Calculated properties

| crystal | functional | remark | 0 K dissociation energy [eV] |
|---|---|---|---|
| gas-phase dissociation SnMe(OMe)⁺ → Sn(OMe) + CH3⁺ | ωB97M-V//ωB97X-D3(BJ) | not checked against measurements | 4.14 |
| the gas-phase dissociation Si(NHtBu)⁻ → Si⁻ + NHtBu | ωB97M-V//ωB97X-D3(BJ) | not checked against measurements; a ground state's spin is unsure; the ion is at best metastable | 2.91 |
| gas-phase dissociation Hf(NMe2)3(OiPr)⁻ → Hf(NMe2)2(OiPr)⁻ + NMe2 | ωB97M-V//ωB97X-D3(BJ) | not checked against measurements; the ion is at best metastable | 3.23 |
| the gas-phase dissociation AlMe2(OSiMe3)⁺ → AlMe2⁺ + OSiMe3 | ωB97M-V//ωB97X-D3(BJ) | not checked against measurements | 2.98 |
| reaction CoOI2⁺(g, rearranged) → CoI2⁺(g) + O(g) | ωB97M-V//ωB97X-D3(BJ) | not checked against measurements; a ground state's spin is unsure | 3.11 |
| gas-phase dissociation MoCp(CO)3⁺ → MoCp(CO)2 + CO⁺ | ωB97M-V//ωB97X-D3(BJ) | not checked against measurements | 9.01 |
| formation of the H⁺ fragment ion from gaseous TiHCl2⁺ by neutral loss of TiCl2 | ωB97M-V//ωB97X-D3(BJ) | not checked against measurements; a ground state's spin is unsure | 7.04 |
| the gas-phase dissociation Sn(NH2)3⁺ → Sn(NH2)2 + NH2⁺ | ωB97M-V//ωB97X-D3(BJ) | not checked against measurements; a structure keeps a stray imaginary mode | 5.77 |